First-principles data

Compound  Symmetry  Case  Theory  Remark  Result  experimental value
Ni3Ge2  R-3m  (0001) surface, 12.2 Å film  r2SCAN meta-GGA  -  surface energy γ 1.4 J/m2  -
Pt₇Sn₃  C2/m  -  HISS  -  N(E) within ~0.2 eV of EF 0.188 states/eV per atom  -
SrCa₂N₂  P3̄m1  -  HSE06 hybrid DFT  -  calculated largest energy gap near the Fermi level 2.614 eV; calculated occupied-unoccupied gap 2.614 eV  -
ZrNb₂Al₄  I4/mmm  -  SevenNet-0 (machine-learned potential)  -  V/N 18 Å³/atom  -
Cr3Si-type Ti₃Pt  -  substitutional Pb on the Ti site (PbTi), 1/24 substitution  r2SCAN+SOC  -  substitution energy 1.2 eV  -
ditantalum pentoxide (Ta₂O₅)  Cmmm  -  DD-r2SCANH  -  calculated largest energy gap near the Fermi level 4.360 eV; calculated occupied-unoccupied gap 4.360 eV  Ta2O5 (phase not stated): band gap = 3.9 eV
Ba2SiO4  P21/m  (010) surface, 8.5 Å film  r2SCAN meta-GGA  -  E_vac − E_VBM 5.4 eV  -
ScCoP  Pnma  -  DFT (PBEsol)  -  V/N 13 Å³/atom  -
SnGeSSe  P2₁/m  -  DFT-LDA  -  calculated minimum direct energy gap 0.863 eV  -
indium(II) selenide (InSe)  Pmmn  substitutional Pb on the In site (PbIn) (6-fold site), 1/12 substitution  MGGAC  -  N(E) within ~0.4 eV of EF 0.139 states/eV per atom  -
Be₂HgZnSe₄  Cm  (010) slab, 7.7 Å thin film  r2SCAN meta-GGA  -  calculated minimum direct energy gap 2.248 eV  -
SnSi₇C₂  Cm  neutral vacancy on the C sublattice (VC) (next to 2 Si), 30-atom cell, μi = μi(pure element)  rev-vdW-DF2  doubtful: it includes the strain energy of another functional's geometry  formation energy E_f 1.1 eV  -
AgMnSnSe₄  Imma  neutral vacancy on the Mn sublattice (VMn), 28-atom host supercell  HSE06 hybrid DFT  -  N(E) within ~0.4 eV of EF 0.233 states/eV per atom; spin polarisation near the Fermi level 53.45 %; net spin magnetisation per cell 8.959 μB; maximum site-projected spin moment 3.918 μB  -
Sc₃RuGa₂Al₂Zn  Amm2  -  r2SCAN meta-GGA  -  N(E) within ~0.4 eV of EF 0.629 states/eV per atom; Voigt–Reuss–Hill shear modulus 55.81 GPa; isotropic Young's modulus in the Voigt–Reuss–Hill (VRH) scheme 141.7 GPa; excess enthalpy over a mechanical mixture of P6̄2m Sc₃RuGa₂Al₃ and P6̄2m Sc₃RuGa₂Zn₃ 0.496 meV atom⁻¹; νH 0.269; longitudinal wave velocity of the polycrystalline aggregate 5.819 km/s  -
Rh₂NiAl₄  R3̄m  (101̄1) slab, 14.1 Å thin film  HSEsol  -  calculated band-gap energy 0.0 eV  -
Ti₂Co₂Ni₂GaAl  P4̄m2  -  GAM  -  N(E) within ~0.4 eV of EF 0.759 states/eV per atom; spin polarisation near the Fermi level -11.17 %; maximum site-projected spin moment 0.945 μB  -